beta-Si3N4, Mg_Si–V_N center, charge state -1, Cs symmetry / HSE06 at r2SCAN's lattice / interatomic distance d_Mg–N from the defect Mg, averaged over 3 adjacent N atoms 1.946 Å